formula	symmetry	theory	energy offset ΔE to the next same-spin valence band [eV]
SrFe2(SeO3)4	P2/m	r2SCAN+U	0.00
CaPbMnCl6	P-31c	r2SCAN+U+rVV10	0.24
Ba6Rh5O15	R32	DFT-r2SCAN	0.07
Ag2NiI4	Fmm2	r2SCAN+U+rVV10	0.15
Gd3O4Br	Cmcm	DFT-r2SCAN	0.02
FeGa2O4	I41/amd	r2SCAN+U	1.58
Na2HgAuBr6	P1	r2SCAN+rVV10	0.99
Hg2OsF8	P-1	DFT-r2SCAN	0.57